hybrid DFT (HSE06) gives Ti5SiCN3 (space group Imm2) a ΔEf of -1.16 eV per atom.
DFT-PBEsol gives the (110) surface of Sc3Ru2Al (space group P4/mmm) (9.1 Å film) (remark: doubtful) a density of states within about 0.2 eV of the Fermi energy of 0.749 states/eV per atom.
DFT (r2SCAN) gives the (11-20) face of TaFeB4 (space group P6/mmm) (thickness t = 4.6 Å) a spin polarization around the Fermi energy of -2.19 % and a maximum atom-resolved spin moment of 2.092 Bohr magnetons.
PET-OMAD-S (machine-learned potential) predicts that CsK2InBr4 (space group I4/mmm) has an atomic volume of 38.0 Å3/atom.
DFT-PBEsol predicts that Fe2Pt2PdMn2Ni (space group C2/m) has a density of states within about 0.4 eV of the Fermi energy of 1.121 states/eV per atom, a spin polarization around the Fermi energy of -12.22 %, a maximum atom-resolved spin moment of 3.164 Bohr magnetons and a formation energy referenced to the C2/m phases of Fe2Pt2PdNi3 and Fe2Pt2PdMn3 of -60.16 meV/atom.
LDA+U gives a nanosheet of PuBr3 (plutonium tribromide) (space group Cmcm) (2 monolayers) an ionization potential of 7.03 eV.
hybrid DFT (HSE06) predicts that the (10-10) face of Y3RhAl3Sn2 (space group P-62m) (thickness t = 18.6 Å) has a density of states within about 0.2 eV of the Fermi energy of 0.274 states/eV per atom.
r2SCANh gives a neutral indium antisite on the selenium site (In_Se) (site 7 of 8) in In7GaSe8 (space group P3m1) (48-atom simulation cell) (remark: doubtful: the moment doesn't fit the electron count, so bands are partly filled on this k-mesh) a total spin magnetic moment of the cell of 0.500 Bohr magnetons and a maximum atom-resolved spin moment of 0.040 Bohr magnetons.
MS-B86bl predicts that a titanium substitutional on chromium (Ti_Cr) in WMoCrC3 (space group P-6) (1 out of 6) (remark: doubtful: it includes the strain energy of another functional's geometry) has an energy of substitution of -0.57 eV.
HISS predicts that the (110) surface of rutile MgF2 (space group P42/mnm) (9.8 Å film) has an E_vac − E_CBM of 2.00 eV.
hybrid DFT (HSE06) predicts that Zr substituting for La in Rb2LaOsO6 (space group Fm-3m) (1 in 4) has an energy of substitution of 0.23 eV.
hybrid DFT (HSE06) gives a neutral Rb interstitial in Rb2MnSe2 (space group Ibam) (30-atom cell) (remark: not the ground state; doubtful: the moment doesn't fit the electron count, so bands are partly filled on this k-mesh) a calculated maximum gap around the Fermi energy of 2.439 eV, a calculated energy separation between the highest filled and lowest empty states of 0.000 eV, a total spin magnetic moment of the cell of 29.5 Bohr magnetons and a maximum atom-resolved spin moment of 4.458 Bohr magnetons.
HISS gives a lead substitutional on silver (Pb_Ag) in Co2AgS4 (space group I41/amd) (1 out of 4) a density of states within about 0.4 eV of the Fermi energy of 0.139 states/eV per atom.
PET-OMAD-S (machine-learned potential) predicts that Hf2TaGe6 (space group C222) has a ΔEf of -0.46 eV per atom.
MACE-MPA-0 (machine-learned potential) predicts that a selenium substitutional on sulfur (Se_S) (site 5 of 5) in Cd4Zn4S5Te3 (space group P3m1) (1 out of 15) has an energy of substitution of -0.14 eV.
HSE06+D3 gives a nanosheet of In8TeS2Se5 (space group Pm) (2 monolayers) a cleaving energy of 0.19 J/m^2.